DFT results

ScAu2 [I4/mmm], (112) surface by r2SCAN => surface energy per unit area 1.4 J/m²
(110) ZrAu2Zn surface [Fm-3m] by r2SCAN+rVV10 => surface energy per unit area 1.7 J/m²
(10-14) beta-MoB2 surface [R-3m] by r2SCAN+rVV10 => surface energy per unit area 2.7 J/m²
(110) La2SbSe surface [P4/mmm] by r2SCAN+rVV10 => surface energy per unit area 0.7 J/m²
LaRhGe2 [Cmcm], (130) surface by r2SCAN+rVV10 => surface energy per unit area 1.5 J/m²
(111) LaMg2Si2 surface [P4/mmm] by r2SCAN => surface energy per unit area 1.0 J/m²